Computed values

formula, space group, case, theory, remark, formation energy with Fermi level in mid gap [eV], most stable charge with Fermi level in mid gap [e], formation energy with Fermi level at valence band top (charge +3) [eV], formation energy with Fermi level at valence band top (charge +2) [eV], formation energy with Fermi level at valence band top (charge +1) [eV]
GaInZnO4, R3m, "vanadium substituting for Zn, each chemical potential set to the energy per atom of the pure element", hybrid DFT (HSE06), a hybrid suits this metal reservoir poorly; not checked against measurements, -4.48, 3, -9.04, -7.49, -5.43